formula	case	method	remark	core-level Hf 4f7/2 binding energy (from the vacuum level of the adsorbate-free surface, calibrated to one measured line) [eV]
monoclinic HfO2(-111) hydroxylated to 2.3 bridged and 2.3 terminal OH groups/nm²	surface Hf atom (bonded to 6 O, and to Cl of the adsorbate; 1.6 Å below the adsorbate-free surface's top heavy atom; one of 2 alike) beside reacted SOCl2 (split into ClOS (on Hf and O) and Cl (on Hf)), coverage 0.76 per nm²	r2SCAN ΔSCF on r2SCAN+rVV10 geometries	its lab check passed, but had no case like this; its calibration, in a metal, may not carry over; other products may be lower; less sure for a transition metal in a compound	21.52